According to DFT (LDA), the point defect N_Ge in GeSi11 in R3 (on 1 of 4 sublattice sites) (remark: doubtful) has a total spin moment ms of the cell of 0.000 μ_B and a largest on-site spin moment of 0.000 μ_B.

At the DFT-PBEsol level, Br substituting for O (6-fold site) in Sr6HfO8 in Fm-3m (12.5% Br) shows a total spin moment ms of the cell of 0.984 μ_B and a largest on-site spin moment of 0.018 μ_B.

According to DFT (LDA), a neutral Te-on-Zn antisite (next to 2 Se and 2 Te) in Zn4SSeTe2 in Pmm2 (32-atom cell) has a total spin moment ms of the cell of 0.001 μ_B and a largest on-site spin moment of 0.000 μ_B.

According to DFT-HSE06, the point defect Zn_Bi in rhombohedral double perovskite Ba2BiTaO6 (on 1 of 4 sublattice sites) (remark: doubtful) has a total spin moment ms of the cell of 0.250 μ_B and a largest on-site spin moment of 0.018 μ_B.

According to MGGAC, the point defect Mn_i^× in Rb2MgMnF6 in P4/mmm (supercell size: 30 atoms) (remark: not the ground state) has a total spin moment ms of the cell of 18.01 μ_B and a largest on-site spin moment of 4.636 μ_B.

At the DFT-r2SCAN level, the point defect Sr_Cs in CsKPdH4 in I-4m2 (on 1 of 4 sublattice sites) (remark: doubtful) shows a total spin moment ms of the cell of 0.157 μ_B and a largest on-site spin moment of 0.009 μ_B.

According to DFT (LDA), the point defect Ga_P^× in ordered Ga0.2Al0.8P0.8As0.2 in I-4 (supercell size: 40 atoms) (remark: doubtful: the moment doesn't fit the electron count, so bands are partly filled on this k-mesh) has a total spin moment ms of the cell of 1.761 μ_B and a largest on-site spin moment of 0.214 μ_B.

At the BEEF-vdW level, the point defect Sc_Ti in TiSn3SSe7 in P3m1 (on 1 of 4 sublattice sites) (remark: doubtful: the moment doesn't fit the electron count, so bands are partly filled on this k-mesh) shows a total spin moment ms of the cell of 0.556 μ_B and a largest on-site spin moment of 0.052 μ_B.

At the PBEsol+D3(BJ) level, the point defect V_As^× (site 1 of 2) in Ga6AlP5As2 in Cm (supercell size: 42 atoms) shows a total spin moment ms of the cell of 0.995 μ_B and a largest on-site spin moment of 0.143 μ_B.

According to r2SCAN+rVV10, the point defect Bi_Sn in HfSnPt2S8 in Cm (on 1 of 4 sublattice sites) has a total spin moment ms of the cell of 1 μ_B and a largest on-site spin moment of 0.138 μ_B.

According to PBEsol+SOC, the point defect Mg_Li in dilithium peroxide in P4_2/mnm (on 1 of 16 sublattice sites) has a total spin moment ms of the cell of 1 μ_B, a largest on-site spin moment of 0.396 μ_B and a magnitude of the largest atomic orbital magnetic moment of 0.001 μ_B.

At the DFT-HSE06 level, the point defect Ce_Nb in palmierite-type Ba3Nb2O8 (on 1 of 4 sublattice sites) shows a total spin moment ms of the cell of 1 μ_B and a largest on-site spin moment of 0.262 μ_B.

According to PBEsol+SOC, the point defect Ag_Zn (site 6 of 6) in zinc monoxide in P3m1 (Ag doping level: 16.7%) has a total spin moment ms of the cell of 0.993 μ_B, a largest on-site spin moment of 0.461 μ_B and a magnitude of the largest atomic orbital magnetic moment of 0.077 μ_B.

At the DFT-PBEsol level, the point defect Mg_Mn^× in MgMnC2O6 in R-3 (supercell size: 40 atoms) shows a total spin moment ms of the cell of 15 μ_B and a largest on-site spin moment of 4.344 μ_B.

According to DFT-r2SCAN, the point defect Cr_Be in B3 beryllium selenide (on 1 of 27 sublattice sites) has a total spin moment ms of the cell of 4.001 μ_B and a largest on-site spin moment of 3.705 μ_B.

At the DFT-PBEsol level, the point defect Ta_La (site 1 of 2) in cubic lanthanum sesquioxide in Ia-3 (on 1 of 16 sublattice sites) shows a total spin moment ms of the cell of 1.926 μ_B and a largest on-site spin moment of 0.035 μ_B.